| formula | symmetry | case | method | result |
|---|---|---|---|---|
| Si₂H₂Cl₄ | P2₁/c, #14 | under 2 GPa pressure | r²SCAN+D3(BJ) | calculated minimum direct band gap 4.927 eV |
| CHN₅O₃ | Cc, #9 | - | r²SCAN+D3(BJ) | calculated minimum direct band gap 3.529 eV |
| Hf₃PN | Cmcm, #63 | - | HISS | density of states within about 0.2 eV of the Fermi energy 0.193 states/eV per atom |
| V₅W₄ intermetallic | P3̄m1, #164 | - | PET-OMat-S (machine-learned potential) | elastic tensor component C44 63.05 GPa; Poisson's ratio νH in the Hill approximation 0.391; longitudinal wave velocity of the polycrystalline aggregate 4.868 km s⁻¹; speed of sound (shear waves, polycrystal) 2.062 km s⁻¹; θD from the mean sound velocity 284.2 K |